| crystal | symmetry | case | functional | remark | result |
|---|---|---|---|---|---|
| Ba2BiTaO6 | R-3 | K_Ba, 1 in 6 | PBEsol | doubtful | net spin moment of the cell 0.303 μB; largest spin moment on one atom 0.022 μB |
| ordered Sn0.5Ge0.5 | F-43m | (110) surface plane, 4.4 Å film, hydrogen-capped | AM05 | - | ionization potential 4.8 eV |
| Cu5Ag3 | I4/mmm | - | WC | - | bulk modulus 146 GPa |
| TiMoN2 | P3m1 | neutral N vacancy (site 4 of 4), 32-atom cell, from the pure elements | PBE | doubtful: it includes the strain energy of another functional's geometry | defect formation energy 2.8 eV |